First-principles data

- hydrolytic cleavage of the silicon–carbon bond of the low-k organosilicate model compound Si(OH)3-CH3 by H3O⁺ in aqueous acid, dissociative mechanism, 3 additional explicit waters, etchant concentration 1 mol/L: DLPNO-CCSD(T)/CBS//B3LYP-D4 plus ωB97M-V/SMD solvation (remark: this method missed its lab check; probably too high, as the hydronium must stay beside the bond) Gibbs free energy of activation ΔG‡ at 25 °C for the greatest climb from the reactants or any previously reached minimum 185.5 kJ mol⁻¹, log10 k (Eyring, per bond, k in s⁻¹, 25 °C, 1 M etchant) -19.7
- amorphous In-Ga-Zn-O (In:Ga:Zn = 2:2:1), O atom (neighbours In at 2.08 Å (which has 6 O), In at 2.13 Å (5 O), In at 2.14 Å (6 O), In at 2.55 Å (6 O); 2.46 Å from the defect) at interstitial H (charge -1; as H on metal; nearest metals In at 1.9 Å, In at 2.0 Å, Ga at 2.8 Å, Ga at 3.0 Å and In at 3.3 Å): HSE06 ΔSCF on r²SCAN geometries (remark: not checked against measurements; a learned potential made the glass; usually not the lowest form at this charge; without the cell's charged background, about 0.2 eV higher per unit of positive charge) O 1s binding energy relative to the average for oxygen in the defect-free film -0.80 eV
- extra K atom in PSG with P:Si = 1:8, E_F = (E_VBM + E_CBM)/2: r²SCAN+rVV10 on r²SCAN geometries (remark: not checked against measurements; the glass is a bond-switching model) most stable charge state 1 e
- RuCpEt(CO)2 adsorbed on β-Si3N4(0001) with 6.0 NH2 and 6.0 NH per nm², undissociated, 0.67 molecules/nm²: RPBE-D3//r²SCAN+rVV10 (remark: not checked against measurements) electronic adsorption energy ΔE_ads, exothermic negative -0.65 eV
- BH2OH adsorbed on the Mo (110) facet: detailed balance with unit sticking on rev-vdW-DF2 (remark: this method missed its lab check on binding energies) log10(k_d/s⁻¹) for desorption at 200 °C -5.3, log10(k_d/s⁻¹) for desorption at 300 °C -1.3, log10(k_d/s⁻¹) for desorption at 400 °C 1.5
- SiCl2CH2CHCH2 adsorbed on the NiSi (010) facet terminated by nickel and silicon (b axis shortest, c axis longest): rev-vdW-DF2 net QTAIM charge on the adsorbate -1.43 e, work function change upon adsorption at one adsorbate per 1.16 nm² -0.26 eV, highest harmonic vibrational frequency of the adsorbate 2963 1/cm
- fluorinated silica glass (SiOF) at 7 at.% F (simulated as Si36F8O68), reaction Si-F + H2 → Si-H + HF of one molecule with one Si-F bond, at one 1.58 Å Si–F bond selected for a low product energy, attacked Si coordinated by 1 F and 3 O, leaving F by 1 Si: PBE0-D3(BJ) on r²SCAN+rVV10 geometries (remark: the glass is a bond-switching model) theoretical HOMO–LUMO gap at Γ of the initial molecule-free cell 8.46 eV, theoretical cell bandgap at the Γ point with the molecule adjacent, prior to reaction 8.50 eV, theoretical gamma-point energy gap of the simulation cell at the TS geometry 8.30 eV, theoretical zone-center band gap of the reacted supercell 8.39 eV
- C-for-Se substitution in a suspended 2H Janus MoSSe monolayer: HSE (remark: not checked against measurements) formation energy when neutral (from graphite and solid Se) 3.37 eV
- orthorhombic TiSi2 (Cmcm), off-center Ni on the Ti site: r²SCAN relaxation volume V_rel calculated with a supercell of 216 lattice sites 0.4 Å^3, separation between the defect atom and its nearest Si neighbour 2.17 Å, off-center displacement of the Ni defect atom 0.72 Å, Bader charge on the Ni point-defect atom -0.53 e
- amorphous SiO2 with 4.1 OH per nm², C atom (in a molecule with no bond to the surface; bonded to H and 2 C; one of 2 alike) of intact adsorbed pyrrole, coverage 0.69 per nm²: PBEsol ΔSCF on r²SCAN+rVV10 geometries (remark: not checked against measurements; one small patch, and a learned potential made the glass; the surface is metastable, as it has a lower form) core-level C 1s binding-energy shift (relative to C bonded to H and 2 C in gaseous pyrrole) 0.11 eV
- post-reaction complex for the gas-phase ligand metathesis Ir(CH2CHCH2)(CO)3 + Si2H6 → IrH(CO)3 + CH2CHCH2SiH2SiH3, spin singlet: ωB97X-D3(BJ) S − S(separated reactants) at 298 K and 1 bar -169.6 J/(mol K), Hirshfeld group charge Q of the atoms originating from the first reactant 0.03 e
- polar orthorhombic (Pca21) ZrO2 with Ca on 3.12% of the cation sites and compensating vacancies on 1.56% of the O sites, (111) film at -3% biaxial strain, one quasi-random Zr31CaO63 cell: r²SCAN+rVV10 theoretical density 6.102 g/cm³, effective frequency of the polar phonons 307 1/cm
- gaseous WF2Cl4, name: tetrachlorodifluorotungsten: PBE0-D3(BJ)//ωB97X-D3(BJ) (remark: not checked against measurements) VIE 11.07 eV, adiabatic IP 10.34 eV, EA (vertical) 3.86 eV, EA (adiabatic) 4.07 eV, VDE (anion) 4.28 eV
- orthorhombic HfZrO4 (Cmmm), Er replacing Hf, using elemental reference phases for the atomic chemical potentials: rev-vdW-DF2 with HSE06 band edges (remark: the guest's 4f shell is frozen; not checked against measurements) midgap formation energy 0.90 eV, defect charge state q (E_F at midgap) -1 e
- gas-phase reaction cyclo[C(O)CH2CHCHCHCHCHCH] → cyclo[C(O)CHCHCHCHCHCHCH] + H: a collision-limit estimate on PBE0-D3(BJ) with Lindemann falloff (remark: not checked against measurements; a species has a lower, rearranged form) log10 of an upper bound on the rate constant in s⁻¹ at 300 °C, in 100 Pa of N2 -14.7
- gas-phase reaction Hf(CH3O)3Cp + cyclo[OSiH2OSiH2OSiH2] → Hf(OSiH2OSiH2OSiH2(cyclo[CHCHCHCHCH]))(CH3O)3, second reactant: a molecular model of a siloxane ring of three Si; surface modeled: silica: PW6B95-D3(BJ)//ωB97X-D3(BJ) (remark: not checked against measurements) enthalpy of activation at 298 K (singlet pathway, from separated reactants) 121.0 kJ mol⁻¹
- CH3CH2CH2CH on Co/Si-terminated CoSi(100): rev-vdW-DF2 net QTAIM charge on the adsorbate -0.78 e, work function change upon adsorption at one adsorbate per 1.17 nm² -0.50 eV, highest harmonic vibrational frequency of the adsorbate 3016 1/cm
- interstitial H in amorphous InGaZnO4 (cooled at 3 K/ps), 168-atom sample no. 1: HISS (remark: a learned potential made the glass; not checked against measurements) (+1/-1) transition level below the conduction band minimum (most stable site for each charge state, hydride only for charge -1) -0.60 eV, defect level +1/-1 below E_C (positive = below the CBM), with each charge state at its minimum-energy site -0.36 eV
- gas-phase reaction Hf(CH3O)3Cp + HOSiH2OSiH2OH → Hf(OSiH2OSiH2OH)(CH3O)2Cp + CH3OH, path: direct proton transfer from the second OH; second reactant: a molecular model of a pair of neighbouring silanols; surface modeled: silica: transition-state theory with Eckart tunneling on ωB97M-V//ωB97X-D3(BJ) (remark: not checked against measurements; overstated, as the saddle lies below the reactants) log10 k_HPL at 100 °C (k in cm³/molecule/s) -11.5, log10 k_HPL at 200 °C (k in cm³/molecule/s) -12.9, log10 k_HPL at 300 °C (k in cm³/molecule/s) -13.9, log10 k_HPL at 400 °C (k in cm³/molecule/s) -14.5
- 4H-SiC, antisite Si on the C sublattice, most stable configuration of each charge state: HSE (remark: not checked against measurements) change in defect formation energy at -1.5% volumetric strain under hydrostatic deformation, charge state +1, Fermi level at the VBM 319 meV, change in defect formation energy at +1.5% volumetric strain under hydrostatic deformation, charge state +1, Fermi level at the VBM -312 meV, formation energy at -2% (001) biaxial strain relative to the unstrained crystal, charge state +1, Fermi level at the valence band maximum 754 meV, formation energy at -1% strain under [100] uniaxial stress relative to the unstrained crystal, charge state +1, energetically most favourable orientation, Fermi level at the valence band maximum 138 meV, formation energy at +1% strain under [100] uniaxial stress relative to the unstrained crystal, charge state +1, energetically most favourable orientation, Fermi level at the valence band maximum -146 meV
- reactant complex of the gas-phase oxidative addition Rh(acac)(CO) + CH3OH → RhH(CH3O)(acac)(CO), singlet; acac: acetylacetonate: PBE0-D3(BJ)//ωB97X-D3(BJ) (remark: not checked against measurements) H(298 K) − ΣH(free reactants, 298 K) -106.2 kJ mol⁻¹
- H2O/Cu(100), clean surface, undissociated, 0.99 molecules/nm²: r²SCAN+rVV10 net atoms-in-molecules (Bader) charge on the adsorbate 0.01 e, ΔΦ -0.45 eV
- reaction star-C4* → CCC* + C* on Ni-terminated δ-Ni2Si(100) (axes b < a < c), star-C4: three bare carbon atoms around a fourth: optB88-vdW//rev-vdW-DF2 (remark: the same calculation in rev-vdW-DF2 missed its lab check; the surface itself rearranges) energy barrier for the surface reaction from the adsorbed initial state 0.84 eV
- Ru(0001), with a quarter layer of O in hcp hollows (2×2), O atom (bonded to H and C, and to Ru of the surface; donating an H bond to O) of intact adsorbed tBuOH, coverage 0.99 per nm²: RPBE ΔSCF on r²SCAN+rVV10 geometries (remark: not checked against measurements) core-level O 1s binding-energy shift (relative to O bonded to H and C in gaseous tBuOH, after adding the adsorbate-free surface's work function) -0.66 eV